1. single Ag atom on a pristine 2D InSe sheet, one monolayer thick and freestanding, adatom at its adsorption site, supercell with 64 sheet atoms: r²SCAN+rVV10 (remark: the spin state depends on the k-mesh) E_HOMO vs. vacuum level on the side with the atom -4.32 eV, energy of the lowest unoccupied state referenced to the atom-side vacuum level -4.15 eV